H_i defect in amorphous In-W oxide, cation ratio In:W = 14:1
functional: r²SCAN
remark: a learned potential made the glass; probably too shallow; leaves out levels buried in the valence band
site-to-site spread (SD) of the occupied H Kohn-Sham eigenvalue, charge state -1: 0.16 eV

interstitial H in a non-crystalline Ga-Sn-Zn mixed oxide (Ga:Sn:Zn = 1:2:4 by moles of metal)
functional: HISS
remark: a learned potential made the glass; leaves out levels buried in the valence band
site-to-site spread (SD) of the occupied H Kohn-Sham eigenvalue, charge state -1: 0.38 eV